First-principles data

crystal	symmetry	case	theory	remark	result
Cu with native oxide, represented by Cu2O(100) bearing 5.6 bridging OH/nm², compared to a-SiO2 bearing 4.1 OH/nm²	-	initial uptake of HfCl4 after the inhibitor butylphosphonic acid (100 Pa; a full layer wherever it stays), P_prec = 10 Pa	transition-state theory on HSE06-D3(BJ)//r²SCAN+rVV10 (no better than guessing on published processes)	r2SCAN+rVV10 missed its lab check on sticking probabilities; first steps on ideal surfaces, not a film's selectivity; one patch of a glass that a learned potential made; the slab has a lower form; this approach missed its lab check on selectivity; uptake on SiO2 may be too high; uptake on oxidised Cu may be too low	log10 of the uptake rate on oxidised Cu over that on SiO2 (150 °C) -53.0; log10 of the uptake rate on oxidised Cu over that on SiO2 (250 °C) -43.6; log10 of the uptake rate on oxidised Cu over that on SiO2 (350 °C) -37.2
fully dehydroxylated, siloxane-bridged α-quartz SiO2(0001) following uptake of 0.7 HF/nm² on the clean surface	-	1.44 nm² surface cell	r²SCAN+rVV10	a rebuilt layer, which a real surface needn't reach	mean Bader charge (added F bonded to 1 Si) -0.86 e; mean F-Si bond length (added F bonded to 1 Si) 1.565 Å
melt-quenched amorphous InGaZnO4 (quench rate 3 K/ps)	-	O atom (bonded to 2 Ga and 1 Zn; 3.17 Å from the defect) at an O vacancy (charge 0; the missing O was bonded to 1 In, 1 Ga and 2 Zn; nearest metals Ga at 1.7 Å, Zn at 1.7 Å, In at 2.6 Å, Zn at 2.8 Å and Ga at 3.7 Å)	HSE06 on r²SCAN geometries	such values missed their lab check; a learned potential made the glass	quadrupole coupling C_Q of ¹⁷O 4.99 MHz
isolated Ta atom on defective free-standing ML 1T-HfS2 (one V_S, upper S sublayer)	-	transition state for permeation through the layer	r²SCAN+rVV10	-	height above the sheet's mid-plane -0.30 Å; Bader charge of Ta 0.94 e; shortest Ta-S distance 2.35 Å; shortest Ta-Hf distance 2.77 Å; deformation energy of the sheet 4.57 eV
gas-phase reaction B(NH2)3 → B(NH2)2 + NH2	-	-	PBE0-D3(BJ)	not checked against measurements	bond dissociation enthalpy at 298 K 504.5 kJ/mol; reaction entropy at 298 K and 1 bar 145 J/(mol K)
fourth transition state in the aqueous cleavage of the Ge-N bond of Ge(OH)3-NH2 (a cluster model of the oxidised surface of a nitride of Ge) by H2O2 (keeping its O-O bond)	-	3 further explicit waters, etchant at 1 mol/L, associative path; at this point: Ge-O breaks	B3LYP-D4/C-PCM	-	Ge-N distance (bond to the leaving group) 2.037 Å; magnitude of the imaginary frequency 55 cm-1
Σ19(116) STGB with a [1-10] tilt axis in bcc-Fe	-	-	r2SCAN meta-GGA	r2SCAN probably overstates its magnetism	shortest Fe-Fe distance 2.36 Å
the reaction Ta(NH2)Cl2* → Ta(NH2)Cl* + Cl* on N-terminated ε-TaN(10-11)	-	-	optB88-vdW//rev-vdW-DF2	this method puts whole depositions too far uphill	reaction energy (each species adsorbed separately) -0.54 eV
Si3H8 adsorbed on Ni-terminated δ-Ni2Si(100) (axes b < a < c)	-	-	rev-vdW-DF2	this method missed its lab check on binding energies; an adsorbate has partly split	harmonic free energy of adsorption at 10 Pa (200 °C) -2.08 eV; harmonic free energy of adsorption at 10 Pa (300 °C) -1.77 eV; harmonic free energy of adsorption at 10 Pa (400 °C) -1.47 eV
SiH4 on the fluorinated rutile TiO2(110) surface carrying 5.2 terminal and 5.2 bridging F atoms per nm²	-	intact molecule, surface coverage 0.87 nm^-2	RPA@PBEsol//r²SCAN+rVV10	not checked against measurements; depends on the slab's thickness; the surface is metastable, as it has a lower form; at best metastable, as a reacted form is lower in r2SCAN+rVV10	adsorption energy (negative if bound) -0.14 eV
CdF2(111)	-	reaction Cd(CH3)* + F* + Al(CH3)3(g) → Cd(CH3)2* + AlF(CH3)2(g) at a top Cd atom (originally bonded to 7 F), 1.50 nm² cell	HSE06-D3(BJ)//r²SCAN+rVV10	not checked against measurements; a state may be metastable	reaction energy of the ligand's uptake 0.63 eV
an isolated pair of neutral C and Fe atoms	-	lowest electronic state found, the interaction energy over the bare nuclei's repulsion	scalar-relativistic r²SCAN	not checked against measurements	screening function (0.35 Å apart) 0.140; screening function (0.4 Å apart) 0.114; screening function (0.45 Å apart) 0.0937; screening function (0.5 Å apart) 0.0757; screening function (0.6 Å apart) 0.0479; screening function (0.7 Å apart) 0.0293
Zr:HfO2, tetragonal P42/nmc, 25% cation-site substitution, dopants ordered into adjacent cation planes in turn perpendicular to the polar-phase c axis	-	σ = 0, Hf24Zr8O64 supercell	HSE06 hybrid DFT	not checked against measurements	mean optical permittivity 4.54
SrCd2Ga2	I4/mmm	r2SCAN structure	LAK + Boltzmann transport with a constant mean free path	the same calculation in r2SCAN missed its lab check	ordinary weak-field Hall coefficient at 295 K (negative if electron-like) (field along a) 2.27 ×10⁻¹⁰ m³/C; ordinary weak-field Hall coefficient at 295 K (negative if electron-like) (field along c) 0.990 ×10⁻¹⁰ m³/C; ordinary weak-field Hall coefficient at 295 K (negative if electron-like) (averaged over directions) 1.85 ×10⁻¹⁰ m³/C
hydroxylated m-ZrO2(-111) surface (4.5 bridging OH/nm²)	-	reaction O-H* + Ru(EtCp)2 → O-Ru(EtCp)* + EtCpH (Ru(EtCp)2 = bis(ethylcyclopentadienyl)ruthenium) at a full inhibitor layer of butanal (bound by butanal + H* → C4H9O*; 3.0 per nm²), supercell area 1.33 nm², p_gas = 10 Pa	transition-state theory on rev-vdW-DF2//r²SCAN+rVV10	not checked against measurements; from a constrained structure, not a true saddle; with estimated vibrations	log10 of the rate constant of the reaction from the adsorbed state in s⁻¹ (250 °C) -22.8
isolated neutral Zn–Ta atom pair	-	lowest electronic state found, unrestricted calculation	scalar-relativistic MP2	unlike r2SCAN's	net number of unpaired spins (2.6 Å apart) 3
elementary step *SiI3N(C(CH3)(NCH(CH3)2))(CH(CH3)2) → *SiI3 + *iPr-amd on the Si termination of CoSi2(111)	-	iPr-amd: N,N'-diisopropylacetamidinate	rev-vdW-DF2	this method missed its lab check	energy of the transition state relative to the gas-phase reactant 1.66 eV
diamond cubic Si	-	Au at a substitutional site, charge 0, spin 1/2, about C1 symmetry, nucleus: Si with 4 Si at 2.35 to 2.36 Å, 5.96 Å from the atom with the most spin	DD-PBE0 on HSE06 geometries	not the lowest state that a search found; the ground state is unsure	net spin on the atom (in its Voronoi cell) 0.027 electrons
SiHF2(ads) on Ir(111)	-	-	RPBE//rev-vdW-DF2	the same calculation in rev-vdW-DF2 missed its lab check	formation energy (against HF(g), SiH4(g) and H2(g)) -2.97 eV
decomposition of chemisorbed or physisorbed CH3NCH2 to surface-bound CH2NCH2 and H on Hf/N-terminated HfN(100)	-	-	harmonic transition-state theory on RPBE//rev-vdW-DF2	the program warned about an electronic state	log10 of the forward rate constant in s⁻¹ (200 °C) 5.4; log10 of the forward rate constant in s⁻¹ (300 °C) 6.6; log10 of the forward rate constant in s⁻¹ (400 °C) 7.5; log10 of the backward rate constant in s⁻¹ (300 °C, per site at unit coverages) 9.6; log10 of the reaction probability per collision from the gas (300 °C) 0.0
(0001)-oriented β-Si3N4 with 6.0 NH2 and 6.0 NH surface species per nm²	-	band of the symmetric N-H stretch of hydrogen-bonded NH2 bonded to two Si (one mode per cell) at the reacting site after the step N-MoF5* + NH3 → N-MoF4(NH2)* + HF (earlier: MoF6 binds at N-H and loses F as HF; one surface proton had also moved), cell area 1.5 nm²	r²SCAN+rVV10	the product may have lower forms	mean length of the stretching bonds 1.039 Å; Cartesian force constant between the bond's two atoms (along the bond) 31.9 eV/Å²; hydrogen-bond length from H to N 2.14 Å
gas-phase dissociative ionization e⁻ + Rh(dmae)2 → Rh(dmae)⁺ + dmae + 2 e⁻	-	dmae: 2-dimethylaminoethoxo	B2GP-PLYP-D3(BJ)//ωB97X-D3(BJ)	not checked against measurements	thermochemical threshold energy at 0 K 11.29 eV
O(2×2)/Ru(0001) surface with hcp-site O at 1/4 ML coverage	-	C atom (bonded to H, 2 C and Hf; one of 10 alike) of intact adsorbed HfCp2Cl2, adsorbed at a surface density of 0.99 × 10¹⁴ per cm²	r²SCAN+rVV10	-	bond length C-H 1.08 Å; bond length C-C 1.41 Å; bond length C-Hf 2.62 Å; height above the adsorbate-free surface's top heavy atom 2.2 Å
fcc Cu Σ11 (113)[1-10] symmetric tilt grain boundary containing Zr solute	-	Γ = 1/0.85 atoms/nm²	r2SCAN meta-GGA	not checked against measurements	free-surface segregation energy from a substitutional site in bulk Cu (negative if bound) (solute left where the cleavage finds it) -0.20 eV